vanadium tin selenide VSnSe4 (space group P-3m1, #164), +2.25% biaxial strain in the (0001) plane, other dimensions held | PBE+D3(BJ) | mean NN distance: 2.634 Å | shortest V–neighbor distance in the first coordination shell: 2.565 Å | d_max from V to its first coordination shell: 2.565 Å
CuCrOS (space group Pm, #6), +2.4% shear strain between [010] and [100] | DFT (PBEsol) | mean NN distance: 2.032 Å